Computed values

orthorhombic Sr2MgGa3Al4 (C222), barium at the strontium position, 1 in 6 by PET-MAD-S 1.6 (machine-learned potential) -> substitution energy -0.01 eV
Hf3ZrN2 (P-3m1), Mo substituting for Zr, 1 in 6 by r2SCAN -> substitution energy 1.47 eV
Ta5GaSi2 (Fmmm), Cd substituting for Ga, 1 in 4 by PBEsol -> substitution energy 2.05 eV
Zr3TiN4 (I4/mmm), C substituting for N (next to 1 Ti and 5 Zr), 1 in 16 by PBEsol -> substitution energy 1.78 eV
tetragonal Cr2Rh9Co (P4/mmm), manganese at the cobalt position, 1 in 4 by PBEsol -> substitution energy -0.71 eV
rhombohedral K3TaSeTe3 (R3m), bismuth at the tellurium position, 1 in 12 by r2SCAN -> substitution energy 2.43 eV
tetragonal FeSi2, indium at the silicon position, 1 in 16 by PBEsol -> substitution energy 1.68 eV
monoclinic HfCu8In3 (Cm), tin at the indium position (next to 12 Cu, 3 Hf and 1 In), 1 in 9 by r2SCAN+SOC (remark: doubtful: it includes the strain energy of another functional's geometry) -> substitution energy 0.48 eV
skutterudite IrAs3, antimony at the arsenic position, 1 in 24 by SCAN+rVV10 (remark: doubtful: it includes the strain energy of another functional's geometry) -> substitution energy 0.53 eV
trigonal Sr6RhPt (P-31c), silver at the platinum position, 1 in 4 by r2SCAN+SOC -> substitution energy 1.54 eV
VZn3Ga3 (R-3m), Li substituting for Zn, 1 in 12 by HSE06 -> substitution energy -0.22 eV
orthorhombic InGa2P2Sb (Imm2), selenium at the phosphorus position (next to 4 Ga), 1 in 10 by HSE06 (remark: doubtful: it includes the strain energy of another functional's geometry) -> substitution energy 0.48 eV
MgRh2Bi4 (R-3m), Ag substituting for Mg, 1 in 4 by r2SCAN -> substitution energy 1.04 eV
rhombohedral Sb4Te3 (R-3m), titanium at the antimony position (6-fold site), 1 in 16 by SCAN+rVV10 (remark: doubtful: it includes the strain energy of another functional's geometry) -> substitution energy -1.27 eV
α-Ge3N4, rhenium at the germanium position (site 2 of 2), 1 in 12 by r2SCAN (remark: doubtful: two programs disagree under PBEsol) -> substitution energy 3.08 eV
tetragonal Ca2RhPdN (P4/mmm), carbon at the nitrogen position, 1 in 6 by MACE-MPA-0 (machine-learned potential) -> substitution energy 1.18 eV
tetragonal Mg6IrZn (I4/mmm), cadmium at the zinc position, 1 in 9 by optB88-vdW (remark: doubtful: it includes the strain energy of another functional's geometry) -> substitution energy 0.14 eV
orthorhombic Ga2GeO5 (Pnnm), cadmium at the gallium position (6-fold site), 1 in 8 by PBEsol+D3(BJ) (remark: doubtful: it includes the strain energy of another functional's geometry) -> substitution energy 4.01 eV
orthorhombic HfPtSi (Pnma), bismuth at the hafnium position, 1 in 8 by MACE-MPA-0+D3(BJ) (machine-learned potential) -> substitution energy 4.33 eV
hexagonal Ta3S4 (P63/m), chlorine at the sulfur position (6-fold site), 1 in 16 by GAM -> substitution energy 1.30 eV
hexagonal Hf6PdIn2 (P-62m), cadmium at the indium position, 1 in 6 by r2SCAN -> substitution energy 0.85 eV
SrCa3Pt8 (Cm), Ba substituting for Ca (next to 1 Ca, 12 Pt and 3 Sr), 1 in 9 by r2SCAN+SOC (remark: doubtful: it includes the strain energy of another functional's geometry) -> substitution energy 0.60 eV
Ti3CAsN (P-3m1), O substituting for N, 1 in 8 by HSE06 (remark: doubtful: it includes the strain energy of another functional's geometry) -> substitution energy -0.93 eV
monoclinic SnSi5C6 (Cm), germanium at the silicon position (site 2 of 5), 1 in 15 by PBEsol -> substitution energy 1.08 eV
scheelite-type YVO4 (I41/a), antimony at the yttrium position, 1 in 4 by r2SCAN+D3(BJ)-ATM -> substitution energy 7.73 eV
tetragonal Ta3B2 (P4/mbm), tellurium at the boron position, 1 in 12 by r2SCAN -> substitution energy 5.06 eV
hexagonal CrSi2, vanadium at the chromium position, 1 in 9 by PBEsol -> substitution energy -0.27 eV
BaSrMgTaO6 (F-43m), Zr substituting for Sr, 1 in 4 by HSE06 -> substitution energy -5.89 eV
cubic TiW2 (Fd-3m), vanadium at the titanium position, 1 in 8 by r2SCAN-L -> substitution energy 1.04 eV
InSiTe3 (P-31m), Lu substituting for In, 1 in 6 by HSE06+D3(BJ) (remark: doubtful: it includes the strain energy of another functional's geometry) -> substitution energy -2.92 eV
monoclinic YIrO5 (C2/c), sulfur at the oxygen position (site 1 of 3), 1 in 20 by LDA (remark: doubtful: it includes the strain energy of another functional's geometry) -> substitution energy 1.81 eV
monoclinic Y4SnPTe2 (P2/m), sulfur at the tellurium position (site 1 of 2), 1 in 8 by rMS-RPBEl -> substitution energy -0.32 eV